Calculated properties

According to r2SCAN, an O atom (bonded to 1 Ga and 2 Zn; 3.13 Å from the defect) at interstitial H (charge -1; as H on metal; nearest metals Zn at 1.6 Å, Zn at 1.6 Å, Zn at 2.6 Å, Zn at 2.8 Å and Zn at 3.5 Å) in gallium zinc oxide (amorphous, 1 Ga per 2 Zn) (remark: such values missed their lab check; a learned potential made the glass; usually not the lowest form at this charge; includes a lasting rearrangement of the glass) has a quadrupole coupling C_Q of ¹⁷O of 4.87 MHz and a field-gradient asymmetry η of 0.55.